Calculated properties

bare (0001) surface of α-Al2O3, surface Al atom (bonded to 3 O, and to C and Al of the adsorbate; 0.4 Å above the adsorbate-free surface's top heavy atom) beside intact adsorbed AlEt3, at a coverage of 0.73/nm² | PBEsol ΔSCF on r2SCAN+rVV10 geometries (remark: its lab check passed, but had no case like this; at best metastable, as a reacted form is lower) | Al 2p3/2 chemical shift referenced to the substrate's own Al 2p3/2 line -0.49 eV